First-principles data

Task: estimate the r2SCAN meta-GGA result for a P–vacancy defect pair (PSi–VSi) in zirconium orthosilicate [I41/amd] (charge -3, Cs symmetry, local vibrational mode: the only one) (remark: may lie within the host's longitudinal optical band).
Answer: share of the mode's kinetic energy (on the defect's P) 0.30, share of the mode's kinetic energy (on an O 1.53 Å from the defect's P, the highest in share of 3 such) 0.14, share of the mode's kinetic energy (on an O 1.53 Å from the defect's P, the 2nd highest in share of 3 such) 0.12, share of the mode's kinetic energy (on an O 1.53 Å from the defect's P, the 3rd highest in share of 3 such) 0.12, share of the mode's kinetic energy (on an O 1.54 Å from the defect's P) 0.07 and angle of the motion from the c axis (for the defect's P) 6 degrees

Task: estimate the r2SCAN meta-GGA result for a C–C defect pair (CSi–CSi) in 4H-silicon carbide [P63mc] (4H polytype, charge +1, C1 symmetry, local vibrational mode: the 2nd highest of 5) (remark: may lie within the host's longitudinal optical band).
Answer: share of the mode's kinetic energy (on the defect's C with the shorter distance to its nearest C) 0.50, share of the mode's kinetic energy (on a C 1.54 Å from the defect's C) 0.12, share of the mode's kinetic energy (on a C 1.53 Å from the defect's C, the higher in share of 2 such) 0.11, share of the mode's kinetic energy (on a C 1.53 Å from the defect's C, the lower in share of 2 such) 0.08 and angle of the motion from the c axis (for the defect's C with the shorter distance to its nearest C) 21 degrees

Q: What does r2SCAN meta-GGA give for Sr on Hf's site next to interstitial H in HfO2 [Pca21] (charge -1, C1 symmetry, local vibrational mode: the 2nd highest of 3, a bend or wag of H across its bond to O) (remark: the structure may be metastable in r2SCAN)?
A: The share of the mode's kinetic energy (on the defect's H) is 0.90 and the share of the mode's kinetic energy (on an O 0.97 Å from the defect's H) is 0.07.

Q: What does r2SCAN meta-GGA give for a Cd–Si defect pair (CdGa–SiGa) in α-gallium(III) nitride (charge 0, C1 symmetry, local vibrational mode: the 8th highest of 10 found about its light atoms, in a phonon gap) (remark: the defect has a further local mode, which wasn't calculated)?
A: The share of the mode's kinetic energy (on the defect's Si) is 0.42, the share of the mode's kinetic energy (on an N 1.73 Å from the defect's Si) is 0.11, the share of the mode's kinetic energy (on an N 1.78 Å from the defect's Si, the higher in share of 2 such) is 0.08, the share of the mode's kinetic energy (on a nearby Ga) is 0.07, the share of the mode's kinetic energy (on an N 1.79 Å from the defect's Si) is 0.06 and the share of the mode's kinetic energy (on an N 1.78 Å from the defect's Si, the lower in share of 2 such) is 0.05.

Task: estimate the r2SCAN meta-GGA result for a Zr–H defect pair (Zr(Y)–H(i)) in cubic yttrium(III) oxide [Ia-3] (charge -1, C1 symmetry, local vibrational mode: the 3rd highest of 3).
Answer: share of the mode's kinetic energy (on the defect's H) 0.94 and angle of the motion from a ⟨111⟩ direction (for the defect's H) 2 degrees

Q: What does r2SCAN meta-GGA give for P on the Se site (PSe) in 2H-tungsten diselenide (2H polytype, at the measured lattice, charge 0, C3v symmetry, local vibrational mode: the 2nd highest of 2, mainly a stretch of W-P, degenerate)?
A: The share of the mode's kinetic energy (on the defect's P) is 0.88, the share of the mode's kinetic energy (on a W 2.40 Å from the defect's P) is 0.09 and the angle of the motion from the c axis (for the defect's P) is 72 degrees.

Q: What does r2SCAN meta-GGA give for N on O's site next to P on Ge's site in α-quartz GeO2 [P3121] (charge 0, C1 symmetry, local vibrational mode: the 6th highest of 7, in a phonon gap)?
A: The share of the mode's kinetic energy (on an O 1.58 Å from the defect's P, the highest in share of 3 such) is 0.23, the share of the mode's kinetic energy (on an O 1.58 Å from the defect's P, the 2nd highest in share of 3 such) is 0.19, the share of the mode's kinetic energy (on the defect's N) is 0.15, the share of the mode's kinetic energy (on the defect's P) is 0.12 and the share of the mode's kinetic energy (on an O 1.58 Å from the defect's P, the 3rd highest in share of 3 such) is 0.12.

Task: estimate the r2SCAN meta-GGA result for a Cd–Si defect pair (CdGa–SiGa) in zinc-blende gallium(III) phosphide (charge 0, Cs symmetry, local vibrational mode: the 2nd highest of 3).
Answer: share of the mode's kinetic energy (on the defect's Si) 0.54, share of the mode's kinetic energy (on a P 2.28 Å from the defect's Si) 0.27, share of the mode's kinetic energy (on a P 2.30 Å from the defect's Si, the higher in share of 2 such) 0.07, share of the mode's kinetic energy (on a P 2.30 Å from the defect's Si, the lower in share of 2 such) 0.07 and angle of the motion from a ⟨111⟩ direction (for the defect's Si) 26 degrees